{"compound": "Ta3Mo2", "space_group": "R-3m, No. 166", "method": "SevenNet-0 (machine-learned potential)", "average volume per atom [Å³ per atom]": 17.2}
{"compound": "Zr4CN3", "space_group": "P-3m1, No. 164", "method": "r2SCAN-L", "average volume per atom [Å³ per atom]": 12.4}
{"compound": "Ag2InGaTe4", "space_group": "I-4, No. 82", "system": "external pressure of 8 GPa", "method": "rev-vdW-DF2", "remark": "doubtful: the pseudopotential, basis or grid may have caused an error", "min. optical phonon freq. at Γ (imag. as negative) [1/cm]": -50.79}
{"compound": "CdSnBi2", "space_group": "I-42d, No. 122", "method": "r2SCAN", "computed band gap Eg [eV]": 0.00}
{"compound": "Hf2Zn3Ga", "space_group": "Pmm2, No. 25", "method": "HSE06", "computed band gap Eg [eV]": 0.00}
{"compound": "CaBiS2Br", "space_group": "C2/m, No. 12", "method": "PBEsol", "orientationally averaged electronic relative permittivity εr,∞": 6.517, "directionally averaged long-wavelength refractive index": 2.553}
{"compound": "magnesium gallium selenide", "space_group": "Fd-3m, No. 227", "system": "keeping the MgSc2Se4 lattice", "method": "HSE06", "average distance from each atom to its closest neighbor [Å]": 2.658, "average nearest-neighbor distance at the 6-coordinate Ga site [Å]": 2.664}
{"compound": "ordered AlP0.75As0.25", "space_group": "R3m, No. 160", "system": "external pressure of 4 GPa", "method": "PBEsol", "min. optical phonon freq. at Γ (imag. as negative) [1/cm]": 62.83, "average lattice thermal conductivity at 300 K [W m⁻¹ K⁻¹]": 40.05, "lattice thermal conductivity κ⊥ (normal to c) at 300 K [W m⁻¹ K⁻¹]": 46.89, "isotopically pure lattice thermal conductivity κ_pure at 300 K, averaged over x, y and z [W m⁻¹ K⁻¹]": 40.05}